## orthorhombic copper monoselenide, relaxed using the r2SCAN functional, a the shortest axis and c the longest
PBEsol + Boltzmann transport with a constant mean free path results
remark: the same calculation in r2SCAN missed its lab check; a component's sign depends on the scattering that is assumed; so anisotropic that a polycrystal's value can lie far from the mean
ordinary low-field Hall coefficient R_H for B ∥ a at 295 K (negative for electrons): 0.854 ×10⁻¹⁰ m³/C
low-field ordinary Hall constant at 295 K for a field applied along the b direction (positive if hole-like): 8.65 ×10⁻¹⁰ m³/C
R_H (ordinary, B → 0, B ∥ c, T = 295 K, negative if electron-like): 7.64 ×10⁻¹⁰ m³/C
orientationally averaged weak-field ordinary Hall coefficient at 295 K: 5.71 ×10⁻¹⁰ m³/C

## bare monoclinic ZrO2(-111), ordered monolayer of the amine C18H39N (R-NH2 → RNH2*, R = octadecyl), 2.25 molecules per nm², 1 per cell
r2SCAN+rVV10 on rev-vdW-DF2 geometries results
remark: this kind of calculation missed its lab check; such changes were mostly too negative
Φ_coated − Φ_uncoated (step in E_vac at zero band bending): -1.38 eV

## 2H-MoS2 (P63/mmc) with As on 6.25% of the S sites (2.3×10²¹ cm⁻³), bulk layered crystal, periodic array of neutral dopants, at the undoped r2SCAN+rVV10 lattice, no spin-orbit coupling
LAK on r2SCAN+rVV10 geometries results
remark: not checked against measurements
number of free holes per dopant atom: 1

## a-InGaZnO4, In atom (neighbours O at 2.12, 2.18, 2.21, 2.25, 2.33 and 2.48 Å; nearest metal Zn at 3.14 Å; 4.6 Å from the defect) at an O vacancy (charge +1; the missing O was bonded to 3 In and 1 Zn; nearest metals In at 2.1 Å, In at 2.3 Å, In at 2.4 Å, Zn at 2.4 Å and Zn at 3.0 Å)
HSE06 on r2SCAN geometries results
remark: not checked against measurements; a learned potential made the glass; it may ionize in a larger cell; this method's Ga and In couplings were 30 to 70% too small in two measured radicals; the isotropic part lacks core polarization; this form is never the stable one in HSE06
isotropic hyperfine parameter a for In-115: 265 MHz
¹¹⁵In hyperfine interaction along the principal axis of weakest coupling: 260 MHz
intermediate-magnitude principal value of the ¹¹⁵In hyperfine tensor: 261 MHz
largest-magnitude principal value of the ¹¹⁵In hyperfine tensor: 274 MHz

## 4-layer stack of H-MoTe2 in AbA BcB CbC BaB stacking, stacking sequence read from the bottom up, capital letters denote anions
r2SCAN+rVV10 results
remark: not checked against measurements
calculated bandgap energy: 1.00 eV

## gas-phase negative ion formation via e⁻ + SO(OH)2 → S(OH)2⁻ + O, parent molecule: sulfurous acid
r2SCAN-D4//ωB97X-D3(BJ) results
remark: not checked against measurements
0 K thermochemical threshold energy: 4.82 eV

## gas-phase dissociative electron attachment e⁻ + Bi(vinyl)2 → Bi(vinyl)⁻ + C2H3
ωB97M-V//ωB97X-D3(BJ) results
remark: not checked against measurements
0 K thermochemical threshold energy: 1.03 eV

## B2 NiAl (space group Pm-3m), Zr on Al's site
PBEsol results
remark: not checked against measurements
change in defect formation energy at -1.5% volumetric strain under hydrostatic deformation: 162 meV
change in defect formation energy at +1.5% volumetric strain under hydrostatic deformation: -155 meV
change in defect formation energy at -2% biaxial strain in the (001) plane: 170 meV
change in defect formation energy at +2% biaxial strain in the (001) plane: -117 meV
formation energy change ΔE_form (uniaxial stress ∥ [100], -1% strain): 25 meV
formation energy change ΔE_form (uniaxial stress ∥ [100], +1% strain): -20 meV

## α-cristobalite SiO2(101) terminated by 4.9 non-geminal single silanol groups per nm², reaction O-SiMe3* + NH2 → O-SiMe2(CH2)* + NH3 (hydrogen abstraction by a radical; following O-H* + SiMe3(NMe2) → O-SiMe3* + HNMe2; the grafted Si is bonded to one O of the surface), periodic surface cell, 1.63 nm²
RPBE//r2SCAN+rVV10 results
remark: not checked against measurements; depends on whether the radical takes a hydrogen bond
ΔE‡ (from the adsorbed state): 0.39 eV
transition-state energy relative to the separated reactants: 0.25 eV
E_b,rev referenced to the adsorbed products: 0.59 eV

## organosilica glass (SiCOH) with equimolar CH3 and Si (model composition Si22C22O33H66), reaction Si-O + H2 → Si-H + H-O of one molecule with one Si-O bond, one 1.63 Å bond chosen for a low-energy final state, first coordination shell 3 O + 1 C around the attacked Si and 2 Si around the leaving O, whose bond angle is 135°
r2SCAN on r2SCAN+rVV10 geometries results
remark: barely checked against measurements; the glass is a bond-switching model; probably about 0.2 eV too low, to judge by coupled cluster on molecules
barrier height ΔE‡ relative to the infinitely separated molecule and glass: 2.61 eV
barrier height from the molecule's lowest-energy configuration adjacent to the bond: 2.27 eV

## gaseous SO(OH)2, name: sulfurous acid
ωB97M-V//ωB97X-D3(BJ) results
remark: not checked against measurements
electron affinity (adiabatic, anion in loosely held pieces): 1.86 eV
vertical detachment energy of the anion (weakly bound fragments): 2.21 eV

## Ruddlesden-Popper Sr4Ti3O10 supercell (2 f.u.) containing 1 La on the Sr sublattice and 1 Al on the Ti sublattice, relaxed to zero stress, lowest-energy configuration sampled, SG C2
r2SCAN+rVV10 results
remark: not checked against measurements
mean strontium–ligand distance: 2.683 Å
length of the shortest bond to any strontium atom: 2.437 Å
Sr-site ECoN: 9.8
largest deviation of Sr from its ideal lattice site: 0.09 Å
mean lanthanum–ligand distance: 2.673 Å
length of the shortest bond to any lanthanum atom: 2.569 Å

## the gas-phase dissociative ionization e⁻ + V(NMe2)3 → V(NMe2)2⁺ + NMe2 + 2 e⁻
r2SCAN-D4//ωB97X-D3(BJ) results
remark: not checked against measurements
0 K thermochemical threshold energy: 8.82 eV

## wurtzite Al0.67Sc0.33N with Ca on 2.08% of the cation sites and Ti on 2.08% of the cation sites, stress-free, one quasi-random Al30Sc16TiCaN48 cell
r2SCAN+rVV10 results
effective coordination of Al atoms: 4.0
mean Al bond length: 1.909 Å
effective coordination of Sc atoms: 4.0
mean Sc bond length: 2.076 Å
effective coordination of Ca atoms: 3.9
mean Ca bond length: 2.249 Å

## pristine C54 TiSi2(001), Cl atom (bonded to Zr, and to Ti of the surface; Cl-Zr 2.51 Å, Cl-surface Ti 2.45 Å; one of 2 alike) of intact adsorbed ZrCl4, coverage = 0.64/nm2
r2SCAN ΔSCF on r2SCAN+rVV10 geometries results
remark: not checked against measurements; the thin slab distorts; the surface is metastable, as it has a lower form; partly dissociated, with a bond stretched by over 18%
Cl 2p3/2 core-level shift (CLS) from Cl bound to Zr in gas-phase ZrCl4 after conversion to the vacuum scale by adding the adsorbate-free surface's work function: -3.03 eV
initial-state part of BE(Cl 2p3/2) + Φ(adsorbate-free surface) − BE(2p3/2 of Zr-bonded Cl in ZrCl4 gas): -0.76 eV
final-state effect on the Cl 2p3/2 core-electron binding energy shift from Cl bonded to Zr in gaseous ZrCl4, with energy scales aligned by adding the adsorbate-free surface's work function: -2.27 eV

## a free-standing (110) film of 6 cation layers cut from tetragonal (P42/nmc) Hf0.5Zr0.5O2, indexed on a 3.6 × 3.6 × 5.2 Å cell, Hf and Zr in alternate planes, with 2 NH3 taken up on each face per 26 Å² cell
r2SCAN+rVV10 results
remark: not checked against measurements; it may have no barrier to the lower form; only metastable
avg. cation Bader charge, cation layer no. 1 from surface, avg. of both faces: 2.62 e
avg. cation Bader charge, cation layer no. 2 from surface, avg. of both faces: 2.67 e
avg. cation Bader charge, cation layer no. 3 from surface, avg. of both faces: 2.68 e